r²SCAN gives a (001)-oriented Rh1 Si2 Y3 surface (Pnma, No. 62) (Y-terminated, with Si beneath) a surface energy of 1.2 J/m2.

r²SCAN predicts that the (10-1) surface of NaH3Se2O6 (P21/c) (ending in H (out of HO) over O, O (out of HO), O, NaHSe2, O and HO) has a surface energy of 0.3 J/m2.

r²SCAN predicts that vacancy-mediated Li self-diffusion in rock-salt lithium fluoride (-1 charge state) has a migration barrier (one hop, over the shortest distance, 2.82 Å) of 0.69 eV.

PBE0 gives the Ge(Ga)–N(O) complex in beta-gallium oxide (C2/m, No. 12) (remark: Ge_Ga–N_O(+5) is lower with its parts further apart; Ge_Ga–N_O(+5) may not be converged) a binding energy (positive if they attract) (Ge_Ga(+1) + N_O(+4) → Ge_Ga–N_O(+5)) of -1.73 eV.

HSE gives a (11-23)-oriented trigonal lanthanum scandium borate surface (O-terminated, with half a plane of O, La, half a plane of B, half a plane of O, half a plane of O, BO, half a plane of Sc and O beneath, from the bulk band edges) an ionization energy of 7.5 eV.

r²SCAN with HSE06 band edges predicts that Zn(i) in hexagonal zinc metatitanate (remark: further charges may be stable) has a unpaired electrons (charge +2) of 0.00 and a unpaired electrons (charge 0) of 2.

r²SCAN with HSE06 band edges gives N(O) in rhombohedral lanthanum gallate a unpaired electrons (charge +3) of 0.00, a unpaired electrons (charge +1) of 0.00, a unpaired electrons (charge 0) of 1 and a unpaired electrons (charge -1) of 0.00.

r²SCAN+rVV10 predicts that Se3 V2 (C2/m, No. 12) has an exfoliation energy of 21.1 meV/Å², an exfoliation energy of 65 meV/atom, a layer ionisation energy of 5.54 eV, a layer electron affinity of 5.11 eV and a layer thickness between outermost nuclei of 4.29 Å.

DD-RSH-CAM gives V(Se) in γ-Sr2GeSe4 (on the 8c site with fractional coordinates (0.06, 0.28, 0.14)) (remark: further charges may be stable) a transition level above valence band (+2/+1) of 1.20 eV, a transition level below conduction band (+2/+1) of 2.09 eV, a transition level above valence band (+1/0) of 1.32 eV and a transition level below conduction band (+1/0) of 1.97 eV.

r²SCAN predicts that the (001) surface of FeB-type MnB (Pnma) (ending in MnB over MnB) has a surface energy of 3.0 J/m2.

HSE predicts that a (001)-oriented Hg1 K2 O2 surface (I4/mmm, No. 139) (K-terminated, with O beneath, from the bulk band edges) has an ionization energy of 4.0 eV.

HSE predicts that the (011) surface of Na2Ni(SO4)2·4H2O (P21/c) (ending in half a plane of O over half a plane of O, half a plane of O and Na, from the bulk band edges) has an electron affinity of 2.4 eV.

r²SCAN+rVV10 with HSE06 band edges predicts that I(Te) in Ge1 Rh1 Te3 (R-3, No. 148) has a unpaired electrons (charge +1) of 0.00, a unpaired electrons (charge 0) of 1 and a unpaired electrons (charge -1) of 0.00.

HSE predicts that interstitial Ag in MgAgSb (I-4c2) has a transition level above valence band (+1/0) of 0.30 eV and a transition level below conduction band (+1/0) of 0.00 eV.

r²SCAN predicts that a (11-26)-oriented lithium hexafluorotantalate surface (R-3, No. 148) (terminated by half a plane of F, with F, half a plane of F and LiTa beneath) has a surface energy of 0.2 J/m2.

r²SCAN with HSE06 band edges predicts that O(i) in Ba3 In2 O6 (I4/mmm, No. 139) (remark: further charges may be stable) has a zero phonon line (electron capture at charge -1) of 1.35 eV, a relaxation energy (electron capture at charge -1) of 0.76 eV, a mean phonon energy (electron capture at charge -1) of 43 meV, a lower bound on the Huang Rhys factor (electron capture at charge -1) of 17.6, a classical barrier to nonradiative capture (electron capture at charge -1) of 0.11 eV and an emission peak if radiative (electron capture at charge -1) of 0.58 eV.

r²SCAN+rVV10 gives a (100)-oriented Au1 La1 Sb2 surface (P4/nmm, No. 129) (Au1 La1 Sb2-terminated, with Au1 La1 Sb2 beneath) a surface energy of 1.0 J/m2.

r²SCAN+rVV10 with HSE06 band edges gives S(Cd) in Cd2 Hg1 S3 (Cc, No. 9) (4a site at (0.0, 0.25, 0.5)) (remark: further charges may be stable) a zero phonon line (hole capture at charge 0) of 0.78 eV, a relaxation energy (hole capture at charge 0) of 0.45 eV, a mean phonon energy (hole capture at charge 0) of 19 meV, a lower bound on the Huang Rhys factor (hole capture at charge 0) of 23.8 and a classical barrier to nonradiative capture (hole capture at charge 0) of 0.06 eV.

r²SCAN+rVV10 with HSE06 band edges gives As on Zn's site in ZnAs2O4 (P21/c) (remark: further charges may be stable) a unpaired electrons (charge +1) of 0.00, a unpaired electrons (charge 0) of 1 and a unpaired electrons (charge -1) of 0.00.

r²SCAN+rVV10 with HSE06 band edges gives V(Te) in Ag1 Sc1 Sr1 Te3 (Pnma, No. 62) (4c site (0.4, 0.25, 0.06), most favorable growth conditions for this defect) (remark: further charges may be stable) a formation energy with Fermi level at valence band top (charge +2) of 1.77 eV.

r²SCAN predicts that the Cl(Se)–Re(W) complex in 2H-tungsten diselenide (P63/mmc, No. 194) (remark: at or just beyond a band edge in HSE06) has a transition level above valence band (0/-1) of 1.25 eV.

HSE gives a substitutionally disordered alloy of (MgxMn1−x)2Si (x = 0.9285) (Fm-3m, No. 225) a calculated band gap of 0.4 eV.

r²SCAN+rVV10 predicts that F8 Hg2 Zn1 (P-1, No. 2) has a layer ionisation energy of 8.18 eV, a layer electron affinity of 7.53 eV, a layer thickness between outermost nuclei of 2.99 Å, a layer spacing in the crystal of 4.71 Å and a shortest contact between layers of 2.59 Å.

DD-RSH-CAM predicts that O(i) in alpha-PbO2-type tin dioxide (Pbcn, No. 60) has a transition level above valence band (+3/+2) of 0.19 eV, a transition level below conduction band (+3/+2) of 4.13 eV, a transition level above valence band (+2/+1) of 2.16 eV, a transition level below conduction band (+2/+1) of 2.16 eV, a transition level above valence band (+1/0) of 2.26 eV and a transition level below conduction band (+1/0) of 2.05 eV.

r²SCAN+rVV10 with HSE06 band edges gives As(Ga) in chalcopyrite-ordered GaSb0.5As0.5 an emission width at 300 K (electron capture at charge +1) of 0.20 eV.

r²SCAN predicts that a (011)-oriented silicon triboride surface (Imma, No. 74) (terminated by 2 B, with SiB3 beneath, from the bulk band edges) has an ionization energy of 6.2 eV.

r²SCAN gives a (001)-oriented In2 Pd1 Sr1 surface (Cmcm, No. 63) (In-terminated, with SrPd beneath) an outer atoms move out from slab middle (In) of -0.07 Å.

r²SCAN+rVV10 with HSE06 band edges predicts that V(Se) in silicon diselenide (I-42d, No. 122) has a unpaired electrons (charge +2) of 0.00, a unpaired electrons (charge 0) of 0.00, a unpaired electrons (charge -1) of 1 and a unpaired electrons (charge -2) of 0.00.

r²SCAN predicts that the (0001) surface of Mg15Si (P-6m2) (ending in Mg over 3 Mg) has a work function of 3.8 eV.

r²SCAN+rVV10 with HSE06 band edges predicts that Te(Bi) in Bi2 Ca4 O1 (I4/mmm, No. 139) (at the allowed chemical potentials that minimize its formation energy) has a formation energy with Fermi level at valence band top (charge +1) of -0.88 eV and a formation energy with Fermi level at valence band top (charge 0) of 0.54 eV.

HSE predicts that the Cl(O)–Na(Zn) complex in wurtzite zinc oxide (P63mc, No. 186) (remark: shallow levels aren't counted) has an only stable charge of 0 e.

r²SCAN with HSE06 band edges gives Li(Ca) in B2 Ba2 Ca1 O6 (C2/m, No. 12) (remark: further charges may be stable) a zero phonon line (electron capture at charge 0) of 4.56 eV, a relaxation energy (electron capture at charge 0) of 1.30 eV, a mean phonon energy (electron capture at charge 0) of 76 meV, a lower bound on the Huang Rhys factor (electron capture at charge 0) of 17.1, a classical barrier to nonradiative capture (electron capture at charge 0) of 2.03 eV and an emission peak if radiative (electron capture at charge 0) of 3.25 eV.